Computed values

HSE03 predicts that SnZnO2 (space group P4mm) has a calculated band gap of 2.18 eV. rigid-ion Morse (force field) gives MgZnO2 (space group P-4m2) (-2.4% biaxial strain in the (110) plane) a volume of 11.7 Å³/atom. HSE06@PBE gives Ge2In2O5 (space group P-3m1) a calculated band gap of 1.07 eV. PET-OMat-S+D3(BJ) (machine-learned potential) predicts that pyrochlore La2Hf2O7 (space group Fd-3m) has a volume of 14.1 Å³/atom. PET-OMAD-S (machine-learned potential) gives CsKF2 (space group R-3m) (at 2 GPa) a bulk modulus of 37 GPa. DFT-PBEsol predicts that Mo2IrCu (space group Pmm2) (at 6 GPa) has a volume of 13.7 Å³/atom. WC gives LiBiBr6 (space group R-3) a volume of 28.8 Å³/atom. rigid-ion Morse (force field) gives BaSc2ZrO6 (space group I-42m) (remark: without LO-TO splitting) a top optical phonon of 842 cm-1.